First-principles data

When the reaction O-H* + AlMe2Cl → O-AlMeCl* + CH4 (first ligand exchange) on monoclinic ZrO2(-111) with a bridging hydroxyl coverage of 4.5 OH/nm² (cell cross-section 1.33 nm² parallel to the surface) is calculated with r²SCAN+rVV10 (remark: this method missed its lab check on barriers; a lower path may exist), the transition-state energy relative to the adsorbed state is 0.72 eV. We ran rev-vdW-DF2 on Rh(acac)(cod) adsorbed on Rh(211) precovered with 7.3 CO per nm² (1.78 nm² cell, acac: acetylacetonate, cod: 1,5-cyclooctadiene) and found that its net Bader charge of the adsorbate is 0.32 e, its adsorption-induced work function change is -1.51 eV and its highest adsorbate normal-mode frequency (harmonic approximation) is 3083 cm⁻¹. When the complex formed by a substitutional oxygen atom and a carbon vacancy in diamond (C) (net spin moment: 2 μB for charge 0, 3 μB for charge -1) is calculated with hybrid DFT (HSE06) (remark: the spin is unsure), the trap level E_t − E_v (0/1-) is 2.95 eV and the trap depth E_c − E_t (0/1-) is 2.35 eV. We ran PBEsol on HSE06 geometries on an osmium-for-indium substitution in cubic In2O3 (charge +3, spin 1, on the In site with 6 O at a mean 2.19 Å, about C2 symmetry, nucleus: In with 6 O at 2.08 to 2.43 Å, 3.43 Å from the atom with the most spin, mean of 2 alike) and found that its Voronoi atomic spin population ρ is 0.006 electrons.